Computed values

rev-vdW-DF2 gives orthorhombic SnSe (#62) a formation energy of -0.47 eV/atom. In the lab, it shows a formation enthalpy of -88.6 kJ/mol.
HSE06 gives Al3RuO6 (#5) a formation energy of -2.57 eV/atom.
r²SCAN gives BiReO5 (#19) a formation energy of -1.61 eV/atom.
r2SCAN+U gives BiVO5 (#15) a formation energy of -1.57 eV/atom.
r2SCAN+rVV10 predicts that TiOF2·2H2O (#4) has a formation energy of -2.02 eV/atom.
r²SCAN predicts that NiSb2 (#58) has a formation energy of -0.19 eV/atom. Experiment gives it a formation enthalpy of -74.1 kJ/mol (ε).
HSE06 gives ErCuO2 (I41/amd) a formation energy of -2.39 eV/atom.
r²SCAN gives Al2GeC (#194) a formation energy of -0.03 eV/atom.
r²SCAN gives Dy5Lu3Mg2Ir2 (#216) a formation energy of -0.46 eV/atom.
r²SCAN gives Al2WO6 (#62) a formation energy of -2.85 eV/atom.
r²SCAN predicts that Zr2NiSi4SbTe (I4mm) has a formation energy of -0.62 eV/atom.
r2SCANh predicts that Ta7V7WPoO40 (#8) has a formation energy of -2.68 eV/atom.
r²SCAN predicts that YInHfS4 (#63) has a formation energy of -1.64 eV/atom.
r2SCAN+rVV10 gives Cs3CaSn2Br9 (#165) a formation energy of -1.64 eV/atom.
r2SCANh predicts that Bi4O7 (#63) has a formation energy of -1.10 eV/atom.
r²SCAN gives IrSi2 (#225) a formation energy of -0.53 eV/atom.